Calculated properties

bare Mo(110) as against amorphous SiO2 with 4.1 × 10¹⁴ OH/cm², initial uptake of Mo(CO)6 after the inhibitor benzotriazole (100 Pa; a full layer wherever it stays), precursor at 10 Pa / transition-state theory on optB88-vdW//r²SCAN+rVV10 (no better than guessing on published processes) (remark: r2SCAN+rVV10 missed its lab check on sticking probabilities; first steps on ideal surfaces, not a film's selectivity; one patch of a glass that a learned potential made; the slab has a lower form; this approach missed its lab check on selectivity; uptake on Mo(110) is rough; uptake on SiO2 may be too low) / log10 of the uptake rate ratio of Mo(110) to SiO2 at 150 °C: 7.1